Computed values

| Crystal | Case | Functional | r‡(N–N), breaking bond [angstrom] | Absolute value of the transition-state imaginary frequency, frozen slab [1/cm] | Total net Bader charge of the adsorbed species in the TS geometry [e] | ZPE correction to the forward barrier [eV] |
|---|---|---|---|---|---|---|
| the reaction NHNH* → 2 NH* on Ni(111) | - | rev-vdW-DF2 | 1.72 | 567 | -0.81 | -0.08 |
| reaction N2H4* → 2 NH2* on Ru(0001) precovered with 0.6 cymene per nm² | 1.59 nm² cell, cymene: p-cymene | rev-vdW-DF2 | 1.86 | 410 | -0.12 | -0.10 |